DFT results

compound & case & theory & Al 3s weight in the hole orbital created by vertical ionization [%] & Al 3p weight in the hole orbital created by vertical ionization [%] & Cl 3p weight in the hole orbital created by vertical ionization [%] & portion of the vertically ionised orbital falling outside the shells occupied in the free atoms [%] & r.m.s. radius of the orbital that loses an electron on vertical ionisation [Å] \\
\hline
gaseous AlCl2(PH3) & name: dichloro(phosphine)aluminium & ωB97M-V//ωB97X-D3(BJ) & 38 & 27 & 18 & 7 & 2.0 \\